- CaGdNi2P2 (P63/mmc), Mössbauer signal from 155Gd nuclei: DFT-r2SCAN isomer shift against a source in SmPd3 (Gd) 0.49 mm/s, quadrupole coupling (Gd) -2.39 mm/s, field gradient Vzz (Gd) -5.43 ×10²¹ V/m², field gradient's asymmetry (Gd) 0.00
- GdNiAl (P-62m), Mössbauer signal from 155Gd nuclei: DFT-r2SCAN isomer shift against a source in SmPd3 (Gd) 0.21 mm/s, quadrupole coupling (Gd) 3.54 mm/s, field gradient Vzz (Gd) 8.03 ×10²¹ V/m², field gradient's asymmetry (Gd) 0.74
- GdBiF6 (Amm2), Mössbauer signal from 155Gd nuclei: DFT-r2SCAN isomer shift against a source in SmPd3 (Gd) 0.64 mm/s, quadrupole coupling (Gd) 5.24 mm/s, field gradient Vzz (Gd) 11.9 ×10²¹ V/m², field gradient's asymmetry (Gd) 0.42
- KNa2GdBr6 (R3), Mössbauer signal from 155Gd nuclei: r²SCAN+rVV10 isomer shift against a source in SmPd3 (Gd) 0.52 mm/s, quadrupole coupling (Gd) -0.24 mm/s, field gradient Vzz (Gd) -0.55 ×10²¹ V/m², field gradient's asymmetry (Gd) 0.00
- GdMgPd (P-62m), Mössbauer signal from 155Gd nuclei: DFT-r2SCAN isomer shift against a source in SmPd3 (Gd) 0.20 mm/s, quadrupole coupling (Gd) 1.55 mm/s, field gradient Vzz (Gd) 3.52 ×10²¹ V/m², field gradient's asymmetry (Gd) 0.08
- Cs2GdYO4 (P-3m1), 155Gd Mössbauer spectrum: DFT-r2SCAN isomer shift against a source in SmPd3 (Gd) 0.51 mm/s, quadrupole coupling (Gd) 8.76 mm/s, field gradient Vzz (Gd) 19.9 ×10²¹ V/m², field gradient's asymmetry (Gd) 0.00
- GdY2Mg3HgAl2 (Amm2), Mössbauer signal from 155Gd nuclei: DFT-r2SCAN isomer shift against a source in SmPd3 (Gd) 0.40 mm/s, quadrupole coupling (Gd) -4.45 mm/s, field gradient Vzz (Gd) -10.1 ×10²¹ V/m², field gradient's asymmetry (Gd) 0.82
- EuGdAl3O7 (P21), Mössbauer signal from 155Gd nuclei: DFT-r2SCAN isomer shift against a source in SmPd3 (Gd) 0.63 mm/s, quadrupole coupling (Gd) -8.99 mm/s, field gradient Vzz (Gd) -20.4 ×10²¹ V/m², field gradient's asymmetry (Gd) 0.22
- GdZn3As3 (P63/mmc), 155Gd Mössbauer spectrum: DFT-r2SCAN isomer shift against a source in SmPd3 (Gd) 0.57 mm/s, quadrupole coupling (Gd) 1.86 mm/s, field gradient Vzz (Gd) 4.23 ×10²¹ V/m², field gradient's asymmetry (Gd) 0.03
- GdAg3Te3 (R-3), 155Gd Mössbauer spectrum: r²SCAN+rVV10 isomer shift against a source in SmPd3 (Gd) 0.60 mm/s, quadrupole coupling (Gd) 1.81 mm/s, field gradient Vzz (Gd) 4.12 ×10²¹ V/m², field gradient's asymmetry (Gd) 0.00
- RbGdF4 (P4/mmm), 155Gd Mössbauer spectrum: DFT-r2SCAN isomer shift against a source in SmPd3 (Gd) 0.63 mm/s, quadrupole coupling (Gd) 3.26 mm/s, field gradient Vzz (Gd) 7.40 ×10²¹ V/m², field gradient's asymmetry (Gd) 0.00
- GdHPo (P-6m2), Mössbauer signal from 155Gd nuclei: DFT-r2SCAN isomer shift against a source in SmPd3 (Gd) 0.65 mm/s, quadrupole coupling (Gd) 2.12 mm/s, field gradient Vzz (Gd) 4.81 ×10²¹ V/m², field gradient's asymmetry (Gd) 0.00
- GdP7 (P21/c), Mössbauer signal from 155Gd nuclei: DFT-r2SCAN isomer shift against a source in SmPd3 (Gd) 0.65 mm/s, quadrupole coupling (Gd) 3.53 mm/s, field gradient Vzz (Gd) 8.01 ×10²¹ V/m², field gradient's asymmetry (Gd) 0.85
- GdCu2InO4 (P-3m1), Mössbauer signal from 155Gd nuclei: DFT-r2SCAN isomer shift against a source in SmPd3 (Gd) 0.49 mm/s, quadrupole coupling (Gd) 7.80 mm/s, field gradient Vzz (Gd) 17.7 ×10²¹ V/m², field gradient's asymmetry (Gd) 0.00
- Na2TlGdI6 (C2), Mössbauer signal from 155Gd nuclei: r²SCAN+rVV10 isomer shift against a source in SmPd3 (Gd) 0.53 mm/s, quadrupole coupling (Gd) 0.19 mm/s, field gradient Vzz (Gd) 0.42 ×10²¹ V/m², field gradient's asymmetry (Gd) 0.41
- GdMo4C4 (I4/m), 155Gd Mössbauer spectrum: DFT-r2SCAN isomer shift against a source in SmPd3 (Gd) 0.62 mm/s, quadrupole coupling (Gd) 2.63 mm/s, field gradient Vzz (Gd) 5.97 ×10²¹ V/m², field gradient's asymmetry (Gd) 0.01
- CsGd2CuTeS3 (Cmcm), Mössbauer signal from 155Gd nuclei: r²SCAN+rVV10 isomer shift against a source in SmPd3 (Gd) 0.54 mm/s, quadrupole coupling (Gd) 2.33 mm/s, field gradient Vzz (Gd) 5.29 ×10²¹ V/m², field gradient's asymmetry (Gd) 0.71
- GdBr2F (P63/mmc), 155Gd Mössbauer spectrum: r²SCAN+rVV10 isomer shift against a source in SmPd3 (Gd) 0.62 mm/s, quadrupole coupling (Gd) 6.88 mm/s, field gradient Vzz (Gd) 15.6 ×10²¹ V/m², field gradient's asymmetry (Gd) 0.00
- GdRh3B (Pm-3m), 155Gd Mössbauer spectrum: DFT-r2SCAN isomer shift against a source in SmPd3 (Gd) 0.12 mm/s, quadrupole coupling (Gd) 0.00 mm/s
- GdPt2In (P63/mmc), 155Gd Mössbauer spectrum: DFT-r2SCAN isomer shift against a source in SmPd3 (Gd) 0.32 mm/s, quadrupole coupling (Gd) -3.64 mm/s, field gradient Vzz (Gd) -8.26 ×10²¹ V/m², field gradient's asymmetry (Gd) 0.00
- Gd2Ni2Al (Immm), Mössbauer signal from 155Gd nuclei: DFT-r2SCAN isomer shift against a source in SmPd3 (Gd) 0.13 mm/s, quadrupole coupling (Gd) 3.79 mm/s, field gradient Vzz (Gd) 8.62 ×10²¹ V/m², field gradient's asymmetry (Gd) 0.40
- CaGdPt2 (P4/mmm), 155Gd Mössbauer spectrum: DFT-r2SCAN isomer shift against a source in SmPd3 (Gd) 0.17 mm/s, quadrupole coupling (Gd) 1.20 mm/s, field gradient Vzz (Gd) 2.72 ×10²¹ V/m², field gradient's asymmetry (Gd) 0.00
- LiGdP2S6 (P-1), Mössbauer signal from 155Gd nuclei: DFT-r2SCAN isomer shift against a source in SmPd3 (Gd) 0.60 mm/s, quadrupole coupling (Gd) -3.62 mm/s, field gradient Vzz (Gd) -8.22 ×10²¹ V/m², field gradient's asymmetry (Gd) 0.62
- LaGdCu2O2S2 (P4mm), 155Gd Mössbauer spectrum: DFT-r2SCAN isomer shift against a source in SmPd3 (Gd) 0.53 mm/s, quadrupole coupling (Gd) 6.50 mm/s, field gradient Vzz (Gd) 14.8 ×10²¹ V/m², field gradient's asymmetry (Gd) 0.00
- GdPtAl (Pnma), Mössbauer signal from 155Gd nuclei: DFT-r2SCAN isomer shift against a source in SmPd3 (Gd) 0.26 mm/s, quadrupole coupling (Gd) 4.93 mm/s, field gradient Vzz (Gd) 11.2 ×10²¹ V/m², field gradient's asymmetry (Gd) 0.07
- KGdS2 (R-3m), Mössbauer signal from 155Gd nuclei: r²SCAN+rVV10 isomer shift against a source in SmPd3 (Gd) 0.51 mm/s, quadrupole coupling (Gd) 2.01 mm/s, field gradient Vzz (Gd) 4.58 ×10²¹ V/m², field gradient's asymmetry (Gd) 0.01
- CaGdCuSeS2 (Cmcm), Mössbauer signal from 155Gd nuclei: DFT-r2SCAN isomer shift against a source in SmPd3 (Gd) 0.55 mm/s, quadrupole coupling (Gd) 3.05 mm/s, field gradient Vzz (Gd) 6.94 ×10²¹ V/m², field gradient's asymmetry (Gd) 0.32
- GdRh5 (P6/mmm), Mössbauer signal from 155Gd nuclei: DFT-r2SCAN isomer shift against a source in SmPd3 (Gd) 0.39 mm/s, quadrupole coupling (Gd) 5.72 mm/s, field gradient Vzz (Gd) 13.0 ×10²¹ V/m², field gradient's asymmetry (Gd) 0.00
- GdBiO2Br2 (P4mm), Mössbauer signal from 155Gd nuclei: r²SCAN+rVV10 isomer shift against a source in SmPd3 (Gd) 0.52 mm/s, quadrupole coupling (Gd) 5.67 mm/s, field gradient Vzz (Gd) 12.9 ×10²¹ V/m², field gradient's asymmetry (Gd) 0.00
- C14H11GdN2O11 (P-1), Mössbauer signal from 155Gd nuclei: r²SCAN+rVV10 isomer shift against a source in SmPd3 (Gd) 0.59 mm/s, quadrupole coupling (Gd) 2.91 mm/s, field gradient Vzz (Gd) 6.60 ×10²¹ V/m², field gradient's asymmetry (Gd) 0.40
- GdICl2 (C2/m), Mössbauer signal from 155Gd nuclei: r²SCAN+rVV10 isomer shift against a source in SmPd3 (Gd) 0.53 mm/s, quadrupole coupling (Gd) -1.80 mm/s, field gradient Vzz (Gd) -4.10 ×10²¹ V/m², field gradient's asymmetry (Gd) 0.18
- Cs2AgGdCl6 (Fm-3m), Mössbauer signal from 155Gd nuclei: r²SCAN+rVV10 isomer shift against a source in SmPd3 (Gd) 0.50 mm/s, quadrupole coupling (Gd) 0.00 mm/s